First-principles data

When interstitial Ti in 4H-SiC (P63mc) (4H polytype, charge +2, 2 unpaired electrons, no free-carrier scattering, averaged over directions) is calculated with PBEsol (partly with r²SCAN force constants) + T-matrix and Boltzmann transport (remark: the same calculation in r2SCAN missed its lab check on dopants that give free carriers; the defect's scattering is probably a little low; leaves out scattering by the defect's spin or reorientation; from a small supercell, whose images affect the defect strongly; the force constants are rough), the κ_lat(300 K) at a defect concentration of 1×10¹⁷ cm⁻³ is 424 W/m-K, the lattice thermal conductivity (LTC) with 1 × 10^18 defects/cm^3 at T = 300 K is 417 W/m-K, the lattice thermal conductivity κ_l (300 K, 1e19 defects/cm³) is 361 W/m-K, the κ_L at 300 K with 1 × 10²⁰ defects/cm³ is 204 W/m-K and the κ_ph (T = 300 K, n_def = 1 × 10²¹ cm⁻³) is 82.9 W/m-K.